Simulation summary

CuHg2AlTe4 (Pmn21); B1WC; computed electronic band gap 0.95 eV
FeCoPtNi (R3m), (11-20) surface, 7.8 Å film; PBEsol; computed electronic band gap 0.00 eV
BaScCuTe3 (P21/m), (001) surface, 9.2 Å film; HSE06; computed electronic band gap 1.59 eV
LaYBi (P4/nmm); HISS; computed electronic band gap 0.00 eV
(110) Hf2Pd2Au surface (Cmcm), 9.3 Å film; r2SCAN; computed electronic band gap 0.00 eV
(110) HgPb2Br4 surface (C2/m), 12.7 Å film; HSE06; computed electronic band gap 2.56 eV
MgGa2GeN4 (Amm2); r2SCAN; computed electronic band gap 0.75 eV
VRh3Ga2 (P4/mmm), (110) surface, 8.0 Å film; r2SCAN; computed electronic band gap 0.00 eV
Hf2TiZrO8 (I-4); revTPSS; computed electronic band gap 3.61 eV
Sc4TiAs5 (I4/m); HSE06; computed electronic band gap 0.00 eV
(11-20) PdAu3In3Sn3 surface (P3m1), 4.4 Å film; PBEsol; computed electronic band gap 0.00 eV
(100) Mn3Ga2Al surface (Cmmm), 7.6 Å film; PBEsol+DMFT; computed electronic band gap 0.00 eV
(100) SrPtGa3 surface (I4mm), 10.9 Å film; HSE06; computed electronic band gap 0.00 eV
ZrAgZn2 (Cmcm); HSE06; computed electronic band gap 0.00 eV
(11-20) Ir2Co3Ag surface (P3m1), 5.3 Å film; PBEsol; computed electronic band gap 0.00 eV
(100) Cd5S3Te2 surface (Imm2), 4.3 Å film; PBEsol; computed electronic band gap 2.10 eV; vs experimental value: CdS0.6Te0.4 (alloy): optical gap 1.54 eV (film, direct allowed transition, Tauc plot)
Sr3MgIn (Cmcm), (001) surface, 8.7 Å film; HSE06; computed electronic band gap 0.00 eV
Sc10FeRu (P-1); HSE06; computed electronic band gap 0.00 eV
Cs3Ag2Cl3IBr (I-4m2); LAK; computed electronic band gap 2.26 eV
Pb2Sn2STe3 (C2/m); PBEsol; computed electronic band gap 0.00 eV
CaMgBi (I4/mmm); HSE06; computed electronic band gap 0.00 eV
TaCoRu (Imma); r2SCAN; computed electronic band gap 0.00 eV
La3SeO3 (R-3); B3LYP; computed electronic band gap 1.17 eV
(101) W5RuPt4 surface (P4/mmm), 10.8 Å film; PBEsol; computed electronic band gap 0.00 eV
CaCu2SiSe3Te (Cm); LDA; computed electronic band gap 0.91 eV
Hf2TaSi2, (100) film, about 14 Å thick (on the ordered crystal's own axes), with Ti for the outermost Hf; HSE06; computed electronic band gap 0.00 eV
HfTeHBr (R3m); r²SCAN+rVV10; computed electronic band gap 1.79 eV
Y4PdZn2Al (R-3m); HSE06; computed electronic band gap 0.00 eV
AgHg2InSeS3 (Cm); r2SCAN; computed electronic band gap 0.18 eV
hexagonal YH3O3 (P63/m); HSE06; computed electronic band gap 5.58 eV
Sn3S4Se2 (R3), sheet, 1 layer; GW (G₀W₀@r²SCAN); computed electronic band gap 2.92 eV
Sc2C (P-3m1), (11-20) surface, 6.6 Å film; r2SCAN; computed electronic band gap 0.00 eV